Computed values

Task: estimate the vdW-DF-cx result for the (001) facet of LuNiAl2 [Cmcm, orthorhombic] (16.9-Å-thick slab).
Answer: work function φ 4.1 eV

Q: What does PBEsol give for the (110) facet of Pt8Ge [I4/mmm, tetragonal] (11.7-Å-thick slab)?
A: The DOS within ~0.2 eV of EF is 1.141 states/eV per atom.

Q: What does HSE06 give for the (010) surface of InGaS2 [P21/m] (7.3 Å film)?
A: The calculated minimum direct energy gap is 2.564 eV.

Task: estimate the HSE06 result for CeRh2Ge2 [I4/mmm, tetragonal].
Answer: calculated bandgap energy 0.0 eV